Calculated properties

According to r2SCAN on HSE06 geometries, P on Si's site in ZrSiO4 (I41/amd) (charge -2, spin 1/2, about C1 symmetry) (remark: this charge is never the stable one) has a net spin on all the O atoms of 0.36 electrons, a net spin on all the P atoms of 0.48 electrons, a net spin on all the Si atoms of 0.04 electrons and a net spin on all the Zr atoms of 0.12 electrons. According to HSE, Sr at the Zr position next to Ta at the Zr position (SrZr–TaZr) in monoclinic ZrO2 (spin-1/2 center with charge -2 and roughly C1 symmetry) has a net spin on all the O atoms of 0.24 electrons, a net spin on all the Sr atoms of 0.00 electrons, a net spin on all the Ta atoms of 0.64 electrons and a net spin on all the Zr atoms of 0.12 electrons. At the HSE level, S at the O position next to an O vacancy (SO–VO) in α-quartz SiO2 (spin-1/2 center with charge -1 and roughly C1 symmetry) (remark: a lower, rearranged state exists) shows a net spin on all the O atoms of 0.30 electrons, a net spin on all the S atoms of 0.03 electrons and a net spin on all the Si atoms of 0.67 electrons.